Calculated properties

[r²SCAN] Ho₃SbO₇ [Cmcm, no. 63]: ΔEf = -3.29 eV per atom
[r²SCAN+rVV10] Ca3Rh2Bi3 [Cmcm]: ΔEf = -0.71 eV per atom
[HSE] weberite-type Y₃TaO₇ [C222₁, no. 20]: ΔEf = -3.56 eV per atom
[r²SCAN+D4] HgSb₄Te₇ [P-3m1, no. 164]: ΔEf = -0.12 eV per atom
[r²SCAN+U] K2NiF4-type Rb₂MnF₄: ΔEf = -3.01 eV per atom
[r²SCAN+rVV10] Sr₂PdO₃ [Immm, no. 71]: ΔEf = -2.34 eV per atom
[r²SCAN+rVV10] LaAuZnAs₂ [Cm, no. 8]: ΔEf = -0.81 eV per atom
[r²SCAN] Fe₁₃Ir₃ [Pm-3m, no. 221]: ΔEf = -0.13 eV per atom
[r²SCAN] BaRh₅Sb₃ [Cmcm, no. 63]: ΔEf = -0.60 eV per atom
[r²SCAN] Ba₂Ti₃Ta₄O₁₈ [P2₁/c, no. 14]: ΔEf = -3.30 eV per atom
[HSE] Sr₂CuTeO₆ [I4/m, no. 87]: ΔEf = -1.87 eV per atom
[r²SCAN+rVV10] Au₂Sn₃ [P6₃/mmc, no. 194]: ΔEf = -0.09 eV per atom
[r²SCAN+rVV10] ordered CdTe₀.₂Se₀.₈ [I-4m2, no. 119]: ΔEf = -0.68 eV per atom
[r²SCAN] EuHfN₂ [R-3m, no. 166]: ΔEf = -1.76 eV per atom
[r²SCAN+U] β-BiFeO3 [Pnma]: ΔEf = -1.51 eV per atom
[r²SCANh] Ag8CdZn15Ga8S32 [I-4]: ΔEf = -0.83 eV per atom
[r²SCAN] Ti₁₅SiN₁₆ [Im-3m, no. 229]: ΔEf = -1.82 eV per atom
[r²SCAN] Cu₁₆Zn₈Sn₇RuSe₂₄S₈ [P1, no. 1]: ΔEf = -0.48 eV per atom
[r²SCAN] HfTi4N5 [I4/m]: ΔEf = -1.91 eV per atom
[r²SCAN+rVV10] Ba₄Ge₂Te₅Se₃ [P1, no. 1]: ΔEf = -1.39 eV per atom
[r²SCAN] Mg₃Al₁₄O₂₄ [Cm, no. 8]: ΔEf = -3.26 eV per atom
[HSE] Yb₃B₅O₁₂ [Pmna, no. 53]: ΔEf = -2.93 eV per atom
[HSE] InN [F-43m]: ΔEf = 0.09 eV per atom; vs expt.: InN (wurtzite, P63mc): formation enthalpy -21 kJ/mol (298 K)
[r²SCAN] Ba₂RuO₃ [Immm, no. 71]: ΔEf = -2.17 eV per atom
[r²SCAN] Nd₄N₂S₃ [C2/m, no. 12]: ΔEf = -2.12 eV per atom
[r²SCAN+U] Lu7GaW8O32 [C2]: ΔEf = -2.83 eV per atom
[r²SCAN] Ba₃Cr₂S₆ [R-3c, no. 167]: ΔEf = -1.80 eV per atom
[HSE06+D3] SrBiS₂F [P4/nmm, no. 129]: ΔEf = -1.97 eV per atom
[r²SCAN+rVV10] WBSe [R-3m]: ΔEf = -0.33 eV per atom
[r²SCAN] V5GeSi2 [I4/mcm]: ΔEf = -0.53 eV per atom
[r²SCAN+rVV10] Sr₉Sn₃O₂ [P4/mmm, no. 123]: ΔEf = -1.37 eV per atom
[r²SCAN] CuMg₂InS₄ [I-42m, no. 121]: ΔEf = -1.13 eV per atom